We ran rev-vdW-DF2 on the reaction Ni(dmap)2* → Ni(dmap)* + dmap* on Ni/Si-terminated NiSi(010) (axes b < a < c) (dmap: 1-dimethylamino-2-propoxide) and found that its Ni-O bond length in the transition state (breaking bond) is 2.22 Å, its ν_imag of the transition state (magnitude, slab frozen) is 59 cm^-1, its net QTAIM charge on the adsorbate in the transition state is -1.18 e and its zero-point energy correction to the forward activation energy is -0.01 eV.